DFT results

We ran DFT-HSE06 on rhombohedral LaCuO3 (temperature: 300) and found that its Γ_4ph/Γ_total of heat-carrying modes (300 K, BTE, HSE06) is 17.4 % and its MFP below which phonons contribute 50% of κ_lat at 300 K (HSE06, BTE) is 2.5 nm.
When FePtSb6 in C2/m, No. 12 (temperature: 300, grain: 50) is calculated with DFT-HSE06, the Γ_4ph/Γ_total of heat-carrying modes (300 K, BTE, HSE06) is 2.7 %, the MFP below which phonons contribute 50% of κ_lat at 300 K (HSE06, BTE) is 245.6 nm and the HSE06 lattice thermal conductivity for 50 nm grains normalized to the bulk value at 300 K is 26 %.
We ran DFT-HSE06 on delafossite CuFeO2 in R-3m (temperature: 300) and found that its Γ_4ph/Γ_total of heat-carrying modes (300 K, BTE, HSE06) is 10.7 % and its MFP below which phonons contribute 50% of κ_lat at 300 K (HSE06, BTE) is 124.2 nm.
We ran DFT-HSE06 on VO in Pmmn, No. 59 (temperature: 300) and found that its Γ_4ph/Γ_total of heat-carrying modes (300 K, BTE, HSE06) is 6.0 % and its MFP below which phonons contribute 50% of κ_lat at 300 K (HSE06, BTE) is 64.8 nm.
We ran DFT-HSE06 on K2Cu3(SeO3)4 in P-1, No. 2 (temperature: 300) and found that its Γ_4ph/Γ_total of heat-carrying modes (300 K, BTE, HSE06) is 30.0 % and its MFP below which phonons contribute 50% of κ_lat at 300 K (HSE06, BTE) is 5.1 nm.
When alpha-CuMoO4 (temperature: 300) is calculated with DFT-HSE06, the Γ_4ph/Γ_total of heat-carrying modes (300 K, BTE, HSE06) is 23.7 % and the MFP below which phonons contribute 50% of κ_lat at 300 K (HSE06, BTE) is 14.7 nm.
We ran HSE06+D3 on InC3Te in R-3m, No. 166 (temperature: 300) and found that its Γ_4ph/Γ_total of heat-carrying modes (300 K, BTE, HSE06) is 6.0 % and its MFP below which phonons contribute 50% of κ_lat at 300 K (HSE06, BTE) is 136.6 nm.
When FeSn2SbO8 in Cmmm, No. 65 (temperature: 300) is calculated with DFT-HSE06, the Γ_4ph/Γ_total of heat-carrying modes (300 K, BTE, HSE06) is 3.2 % and the MFP below which phonons contribute 50% of κ_lat at 300 K (HSE06, BTE) is 76.1 nm.
When CuPd3O4 in Pmna, No. 53 (temperature: 300) is calculated with DFT-HSE06, the Γ_4ph/Γ_total of heat-carrying modes (300 K, BTE, HSE06) is 6.7 % and the MFP below which phonons contribute 50% of κ_lat at 300 K (HSE06, BTE) is 212.2 nm.
When WO2 in Fm-3m, No. 225 (temperature: 300) is calculated with DFT-HSE06, the Γ_4ph/Γ_total of heat-carrying modes (300 K, BTE, HSE06) is 1.6 % and the MFP below which phonons contribute 50% of κ_lat at 300 K (HSE06, BTE) is 68.2 nm.
We ran DFT-HSE06 on CuPtF6 in P-1, No. 2 (temperature: 300) and found that its Γ_4ph/Γ_total of heat-carrying modes (300 K, BTE, HSE06) is 10.7 % and its MFP below which phonons contribute 50% of κ_lat at 300 K (HSE06, BTE) is 8.6 nm.
When SrCuPt2O6 in Cmmm (temperature: 300) is calculated with DFT-HSE06, the Γ_4ph/Γ_total of heat-carrying modes (300 K, BTE, HSE06) is 6.3 % and the MFP below which phonons contribute 50% of κ_lat at 300 K (HSE06, BTE) is 161.9 nm.
We ran DFT-HSE06 on NiGeO3 in P2_1/c, No. 14 (temperature: 300) and found that its Γ_4ph/Γ_total of heat-carrying modes (300 K, BTE, HSE06) is 4.8 % and its MFP below which phonons contribute 50% of κ_lat at 300 K (HSE06, BTE) is 54.6 nm.
When GeV(BO3)2 in R-3, No. 148 (temperature: 300) is calculated with DFT-HSE06, the Γ_4ph/Γ_total of heat-carrying modes (300 K, BTE, HSE06) is 2.2 %, the MFP below which phonons contribute 50% of κ_lat at 300 K (HSE06, BTE) is 68.3 nm and the HSE06 isotope effect P = κ_pure/κ_nat − 1 on the lattice thermal conductivity at 300 K is 2.9 %.
When T′-La2CuO4 (temperature: 300) is calculated with DFT-HSE06, the Γ_4ph/Γ_total of heat-carrying modes (300 K, BTE, HSE06) is 6.1 % and the MFP below which phonons contribute 50% of κ_lat at 300 K (HSE06, BTE) is 15.7 nm.
We ran DFT-HSE06 on CuCdPt2O6 in Cmmm (temperature: 300) and found that its Γ_4ph/Γ_total of heat-carrying modes (300 K, BTE, HSE06) is 6.7 % and its MFP below which phonons contribute 50% of κ_lat at 300 K (HSE06, BTE) is 122.5 nm.
When gamma-Ni2SiO4 (temperature: 300) is calculated with DFT-HSE06, the Γ_4ph/Γ_total of heat-carrying modes (300 K, BTE, HSE06) is 3.0 % and the MFP below which phonons contribute 50% of κ_lat at 300 K (HSE06, BTE) is 115.9 nm.
We ran DFT-HSE06 on NiMn(BO3)2 in R-3, No. 148 (temperature: 300) and found that its Γ_4ph/Γ_total of heat-carrying modes (300 K, BTE, HSE06) is 4.2 % and its MFP below which phonons contribute 50% of κ_lat at 300 K (HSE06, BTE) is 56.8 nm.
We ran DFT-HSE06 on AlCr(BO3)2 in R-3 (temperature: 300) and found that its Γ_4ph/Γ_total of heat-carrying modes (300 K, BTE, HSE06) is 2.3 % and its MFP below which phonons contribute 50% of κ_lat at 300 K (HSE06, BTE) is 55.1 nm.
When MoBO3 in R-3c, No. 167 (temperature: 300) is calculated with DFT-HSE06, the Γ_4ph/Γ_total of heat-carrying modes (300 K, BTE, HSE06) is 2.9 % and the MFP below which phonons contribute 50% of κ_lat at 300 K (HSE06, BTE) is 90.3 nm.
When MgMnS2 in P-4m2, No. 115 (temperature: 300) is calculated with DFT-HSE06, the Γ_4ph/Γ_total of heat-carrying modes (300 K, BTE, HSE06) is 12.0 % and the MFP below which phonons contribute 50% of κ_lat at 300 K (HSE06, BTE) is 79.9 nm.
When HgGaAlSiAs4 in I-4, No. 82 (temperature: 300, grain: 50) is calculated with DFT-HSE06, the Γ_4ph/Γ_total of heat-carrying modes (300 K, BTE, HSE06) is 16.2 %, the MFP below which phonons contribute 50% of κ_lat at 300 K (HSE06, BTE) is 258.5 nm and the HSE06 lattice thermal conductivity for 50 nm grains normalized to the bulk value at 300 K is 33 %.
We ran DFT-HSE06 on TbCu3FeTi3O12 in R-3, No. 148 (temperature: 300) and found that its Γ_4ph/Γ_total of heat-carrying modes (300 K, BTE, HSE06) is 15.8 % and its MFP below which phonons contribute 50% of κ_lat at 300 K (HSE06, BTE) is 3.9 nm.
When MnSc2S4 in Fd-3m, No. 227 (temperature: 300) is calculated with DFT-HSE06, the Γ_4ph/Γ_total of heat-carrying modes (300 K, BTE, HSE06) is 5.9 % and the MFP below which phonons contribute 50% of κ_lat at 300 K (HSE06, BTE) is 129.0 nm.